DFT results

PBE run on IrSi [P213] finished: shear modulus (Hill average) = 85.18 GPa, Young's modulus (Hill average) = 229.3 GPa, elastic constant C11 = 356.5 GPa, elastic constant C12 = 194.6 GPa, elastic constant C44 = 88.11 GPa, Poisson's ratio (Hill average) = 0.346